Compound, Symmetry, System, Theory, Result
Sn3Cd4SeTe6, C2/m, on the lattice of Sn3Ge4SeTe6, r²SCAN, density of states within about 0.4 eV of the Fermi energy 0.169 states/eV per atom
Fe₁₃Ge₃, "Pm3̄m, No. 221", uniaxial [110] strain of -1.5%, r²SCAN, density of states within about 0.4 eV of the Fermi energy 0.628 states/eV per atom; DOS spin polarization near E_F -43.77 %; maximum local spin moment 2.886 μ_B; strain energy per atom 0.040 meV atom⁻¹; longitudinal stress in uniaxial tension (+) or compression (−) -0.346 GPa